Butanethiol adsorbed on β-Si3N4(0001) with surface group densities of 6.0 nm⁻² (OH) and 6.0 nm⁻² (NH) (1.50 nm² cell) was studied in r2SCAN+rVV10 (remark: the slab has a lower form), where its shortest distance from the molecule's S to the surface's H equals 2.36 Å and its net Bader charge of the adsorbed molecule equals 0.05 e.